Simulation summary

| Compound | Case | Method | Remark | Energy change from the stoichiometric interface (relative to O2 at 0 K, uncorrected) [eV per O added] |
|---|---|---|---|---|
| polar Pca2_1 ZrO2(001) slab between the Ti faces of two TiN(111) electrodes shorted together | 8 cation planes thick, rock-salt TiN strained to fit the film, abrupt single-domain model, polarization counted from cubic fluorite, with 1 O added for each outermost cation at its top interface, polarized away from the top interface | PBEsol on r2SCAN+rVV10 geometries | not checked against measurements; includes any change in the interface's reconstruction | -4.88 |